Simulation summary

LiTiPtIn intermetallic (F-43m, #216) by PBEsol => orientationally averaged effective hole mass (harmonic average) 1.050 m_e, arithmetic mean of the Voigt and Reuss shear moduli 64.26 GPa, E_Hill 166.6 GPa, stiffness matrix element C11 182.9 GPa, stiffness matrix element C12 112.6 GPa